Simulation summary

## 3R-molybdenum(IV) sulfide, vanadium-on-Mo substitution
DD-RSH-CAM results
distance from the V atom to its nearest neighbour, S (charge -1): 2.33 Å
displacement of the V atom from the lattice site (charge -1): 0.00 Å